Calculated properties

| Crystal | Symmetry | Functional | Elastic constant (C24) [GPa] | Elastic constant (C25) [GPa] | Elastic constant (C26) [GPa] | Elastic constant (C34) [GPa] | Elastic constant (C35) [GPa] | Elastic constant (C36) [GPa] |
|---|---|---|---|---|---|---|---|---|
| Ca₃Y₃N₅ | P1̄, triclinic | r2SCAN meta-GGA | -1.5 | -4.4 | 0.6 | 4.9 | 14.9 | -8.1 |